{"formula": "moly disulfide", "sg": "P6₃/mmc", "case": "migration of the B interstitial, bulk 2H, 1+ charge state", "xc": "r2SCAN", "migration barrier (within the (0 0 1) plane) [eV]": 0.49, "upper bound on the migration barrier (in all three dimensions) [eV]": 0.83}
{"formula": "Sr₃BN₃", "sg": "P4/mmm", "case": "substitutional S impurity at the N site (S_N), direct coordinates 0.5 0.5 0, Wyckoff symbol 1c", "xc": "r2SCAN with HSE06 band edges", "transition level below conduction band (+1/0) [eV]": 0.01}
{"formula": "NaPrTe₂", "sg": "Fd3̄m", "case": "Na monovacancy (V_Na), in the growth environment that most promotes this defect", "xc": "r2SCAN+rVV10 with HSE06 band edges", "remark": "further charges may be stable", "formation energy with Fermi level at valence band top (charge +1) [eV]": 1.71, "formation energy with Fermi level at valence band top (charge 0) [eV]": 1.55, "formation energy with Fermi level at valence band top (charge -1) [eV]": 1.60}
{"formula": "mcbirneyite (copper(II) orthovanadate)", "case": "(011)-oriented surface, outermost layer Cu, subsurface O", "xc": "r2SCAN", "empty surface states below conduction bottom [eV]": 0.60, "tensile surface stress averaged over directions [N/m]": -1.3}
{"formula": "SnSiSe₃", "sg": "P2₁/c", "case": "Sn on the Se site (Sn_Se), 4e site at (0.51, 0.72, 0.81), most favorable growth conditions for the defect", "xc": "r2SCAN+rVV10 with HSE06 band edges", "formation energy with Fermi level in mid gap [eV]": 1.77}
{"formula": "ScRhZn4", "sg": "F-43m", "case": "(110) surface, ending in half a plane of Zn over ScRhZn2, from the bulk band edges", "xc": "r2SCAN", "electron affinity [eV]": 3.4}
{"formula": "In₁.₂₅Fe₀.₇₅O₃", "sg": "R3̄c", "case": "statistically disordered mixed crystal", "xc": "r2SCAN+U", "mean sizes of spin moments in atomic spheres (Fe) [μB]": 3.95, "mean sizes of spin moments in atomic spheres (O) [μB]": 0.08}
{"formula": "BaPr₂Sc₂O₇", "sg": "P4₂/mnm", "case": "substitutional Zr impurity at the Pr site (Zr_Pr), in the growth environment that most promotes this defect", "xc": "r2SCAN with HSE06 band edges", "formation energy with Fermi level at valence band top (charge +1) [eV]": -2.98, "formation energy with Fermi level at valence band top (charge 0) [eV]": 1.80, "formation energy with Fermi level at valence band top (charge -1) [eV]": 6.80}
{"formula": "YScO₂(O₂)", "sg": "Cm", "case": "O monovacancy (V_O), on the 2a site, fractional coordinates 0.33, 0, 0.1", "xc": "r2SCAN with HSE06 band edges", "unpaired electrons (charge 0)": 0.00, "unpaired electrons (charge -1)": 1, "unpaired electrons (charge -2)": 0.00}
{"formula": "Ba5Bi3O", "sg": "I4/mcm", "case": "(001) surface, ending in 0.5 Ba (out of 2 Ba) over BaBi2, from the bulk band edges", "xc": "HSE06", "electron affinity [eV]": 1.8}
{"formula": "Ag2In2Se3S", "sg": "C2", "case": "Pr on Ag's site", "xc": "HSE06", "remark": "further charges may be stable; 4f levels left out", "transition level above valence band (+2/+1) [eV]": 1.11, "transition level below conduction band (+2/+1) [eV]": 0.05, "transition level above valence band (+1/0) [eV]": 1.15, "transition level below conduction band (+1/0) [eV]": 0.01}
{"formula": "triboron silicide", "sg": "Imma", "case": "H in an interstitial position (Hᵢ)", "xc": "r2SCAN with HSE06 band edges", "remark": "further charges may be stable", "transition level above valence band (+1/-1) [eV]": 1.67, "transition level below conduction band (+1/-1) [eV]": 0.51}
{"formula": "VFe₂B₄ (001)", "sg": "Immm", "case": "outermost layer Fe, subsurface B", "xc": "r2SCAN", "work function [eV]": 4.2}
{"formula": "Na₆ZnSn₂ (010)", "sg": "C2/m", "case": "outermost layer Na₆ZnSn₂, subsurface Na₆ZnSn₂", "xc": "r2SCAN", "tensile surface stress averaged over directions [N/m]": -0.2}
{"formula": "Ca3Ge2P4", "sg": "P21/c", "case": "S on P's site, site 4e at 0.0 0.56 0.75", "xc": "HSE06", "remark": "further charges may be stable", "transition level above valence band (+1/-1) [eV]": 1.32, "transition level below conduction band (+1/-1) [eV]": 0.06}
{"formula": "IGZO", "sg": "R3m", "case": "substitutional Be impurity at the In site (Be_In), in the growth environment that most promotes this defect", "xc": "r2SCAN with HSE06 band edges", "remark": "further charges may be stable", "formation energy with Fermi level in mid gap [eV]": 3.10}